Calculated properties

Task: estimate the rev-vdW-DF2 result for Mo(PF3)6* on NH-precovered Mo(110), 6.8 NH nm⁻² (1.75 nm² surface supercell).
Answer: d_max(Mo-P) within the adsorbate 2.38 Å and d_max(F-P) within the adsorbate 1.58 Å